According to RPBE//r2SCAN+rVV10, the reaction O-H* + Si(nPr)Cl3 → O-Si(nPr)Cl2* + HCl (first ligand exchange) on hydroxylated monoclinic HfO2(-111) with 2.3×10¹⁴ cm⁻² terminal and 2.3×10¹⁴ cm⁻² bridging OH groups (in-plane supercell area 1.31 nm²) (remark: not checked against measurements; that state lies past the path's highest saddle) has a reactant adsorption energy (negative if bound) of 0.26 eV. At the rev-vdW-DF2//r2SCAN+rVV10 level, the reaction N-H* + Hf(NMe2)4 → N-Hf(NMe2)3* + HNMe2 (first ligand exchange) on (10-10) surface of β-Si3N4 covered by 4.5 NH2 and 4.5 NH per nm² (in-plane supercell area 1.32 nm²) (remark: not checked against measurements) shows a reactant adsorption energy (negative if bound) of -0.85 eV, a reaction energy with both reactants and products at infinite separation of -0.58 eV, a ΔE_rxn from the separated reactants to the separated products, at the most favourable site found of -0.85 eV, a reaction energy from separated reactants to adsorbed products, before desorption of -1.31 eV and a desorption energy of the gas-phase product of 0.73 eV. According to r2SCAN+rVV10, the reaction AsH3(g) → AsH2* + H* (dissociative adsorption) at the two atoms of one dimer (bare Si and bare Si) on clean, fully strained Si0.25Ge0.75(001)-2×1, lattice-matched in plane to Si (strain −3.0%) (in-plane supercell area 2.36 nm²) (remark: not checked against measurements; one random arrangement of the alloy) has a reactant adsorption energy (negative if bound) of -0.93 eV and an energy of reaction, from isolated reactants to product of -2.43 eV. At the HSE06-D3(BJ)//r2SCAN+rVV10 level, the etch step (*Si)3SiH + I(g) → (*Si)3Si• + HI(g) (I• taking H) on H-terminated Si(111) (one H per surface Si atom) (A_cell = 1.15 nm²) (remark: not checked against measurements; without the halogen atom's spin-orbit coupling) shows an E_ads of the reactant (negative if bound) of -0.54 eV and an E_rxn (non-interacting products minus non-interacting reactants) of 0.04 eV.